DFT results

Compound  Case  Method  Remark  ⁶⁷Zn isotropic hf coupling [MHz]  ⁶⁷Zn hyperfine coupling A_xx (smallest-magnitude principal value) [MHz]  Intermediate-magnitude principal value of the ⁶⁷Zn hyperfine tensor [MHz]  Largest-magnitude ⁶⁷Zn A-tensor principal component [MHz]
a-In–Ga–Zn–O with cation ratio In:Ga:Zn = 1:2:1  Zn atom (neighbours O at 1.89, 1.89 and 1.91 Å; H at 1.86 Å; nearest metal Zn at 3.04 Å; 1.86 Å from the defect) at an O vacancy holding two H (charge +1; as H2; the missing O was bonded to 2 In, 1 Ga and 1 Zn; nearest metals Zn at 2.3 Å, In at 2.3 Å, In at 2.5 Å, Ga at 2.5 Å and In at 3.3 Å)  LAK on r²SCAN geometries  not checked against measurements; a learned potential made the glass; the isotropic part lacks core polarization; this form is never the stable one in HSE06  53.2  45.2  47.1  67.3